DFT results

## pristine TiN(100), surface N atom (bonded to 5 Ti, and to Ti of the adsorbate; 0.1 Å above the adsorbate-free surface's top heavy atom) beside the adsorbed product of the step TiCl4 → TiCl3* + Cl*, surface coverage 0.86 nm⁻²
RPBE ΔSCF on r2SCAN+rVV10 geometries results
remark: its lab check passed, but had no case like this; not fully relaxed in its magnetic state; the product may have lower forms
BE(N 1s) relative to the Fermi edge with single-line experimental calibration: 397.47 eV
N 1s binding energy shift relative to the substrate peak: 0.26 eV

## hydroxylated (-111) surface of monoclinic HfO2 with 2.3 terminal and 2.3 bridging OH groups per nm², N atom (in C12H29N3Ta; bonded to 2 C and Ta) of the adsorbed product of the step O-H* + Ta(NtBu)(NEt2)3 → O-Ta(NtBu)(NEt2)2* + HNEt2, surface coverage 0.76 nm⁻²
HSE06 ΔSCF on r2SCAN+rVV10 geometries results
remark: its lab check passed, but had no case like this; the product may have lower forms
N 1s BE (vs. E_vac of the adsorbate-free surface, one-point calibration to experiment): 403.06 eV